* Co2ZrSi2 in I4/mmm, (100) surface, 3.7 Å film: DFT-PBEsol work function 4.7 eV
* calcium nitride Ca₂N in R-3m, #166: WC density of states within about 0.2 eV of the Fermi level 0.277 states/eV per atom, mean Fermi velocity 4.998 10⁵ m/s
* AlPS₄(100) slab in I-4, #82, 5.5 Å film: DFT (r2SCAN) (remark: doubtful: it includes the strain energy of another functional's geometry) surface energy 0.0 J/m²
* manganese phosphide MnP in Pnma, #62, (100) facet, 10.3 Å film: SevenNet-l3i5 (machine-learned potential) surface energy 2.3 J/m²